DFT results

compound & symmetry & system & method & surface formation energy of the most stable termination of the (001) facet at the upper limit of the nitrogen chemical potential [J m-2] & work function Φ of the lowest-energy (001) surface termination at the N-rich limit [eV] \\
\hline
Zr4AsN3 & P63/mmc & face: (0 0 1), rich: N & r²SCAN & 1.34 & 5.47 \\